First-principles data

* Th7Pb (Fm-3m): r²SCAN average volume of thorium atoms by Bader partitioning 30.9 Å3, average volume of lead atoms by Bader partitioning 33.6 Å3
* Ca2NbMoO6 (C2/m): r2SCAN+U average volume of calcium atoms by Bader partitioning 12.0 Å3, average volume of niobium atoms by Bader partitioning 8.8 Å3, average volume of molybdenum atoms by Bader partitioning 12.0 Å3, average volume of oxygen atoms by Bader partitioning 13.2 Å3
* MgPd4Sn (C2/m): r²SCAN average volume of magnesium atoms by Bader partitioning 5.4 Å3, average volume of palladium atoms by Bader partitioning 18.4 Å3, average volume of tin atoms by Bader partitioning 16.9 Å3
* Mn3As2 (C2/m): r²SCAN average volume of manganese atoms by Bader partitioning 12.7 Å3, average volume of arsenic atoms by Bader partitioning 23.7 Å3